Simulation summary

Calculations on NaTa10Nb4W7Bi2 in P4/mmm with DFT (r2SCAN) yield a net magnetization of 0.00 μB/atom.
Calculations on Hf3PdSb7 in Pmm2 with DFT (r2SCAN) yield an E_form of -0.38 eV atom⁻¹.